First-principles data

Formula & Space group & Method & Remark & Result \\
\hline
WNa$_{3}$F$_{8}$ & C2/c & r2SCAN+U & - & Weiss constant θ -0.56 K \\
InPtRhHf & I$\bar{4}$m2 & r²SCAN & metallic, and in good metals electrons carry most of the heat & electronic thermal conductivity κ$_{e}$ at 300 K estimated using the Wiedemann-Franz law 24 W/mK; K/μ 2.68; P-wave velocity V$_{P}$ 4.45 km/s; sound velocity v$_{T}$ (shear mode) 2.22 km/s; v$_{m}$ 2.49 km/s; Debye temperature (Θ$_{D}$) 288 K; κ$_{ph}$,min 0.75 W/mK \\
PtMgCa$_{2}$Ba & P4/mmm & r²SCAN & - & resistivity–mean free path product along the worst axis 31.1 ×10⁻¹⁶ Ω m²; spin polarisation of the current 13 % \\
strontium orthostannate (Sr$_{2}$SnO$_{4}$) & P4$_{2}$/ncm & r²SCAN & - & electron DOS effective mass 0.40 m0; effective density of states in the conduction band at 300 K 6.5e+18 cm⁻³; energy separation to the next conduction band 0.54 eV; hole effective mass m$_{h}$* 5.1 m0; effective hole mass for density of states calculations 5.5 m0; effective DOS N$_{v}$ (T = 300 K) 3.3e+20 cm⁻³ \\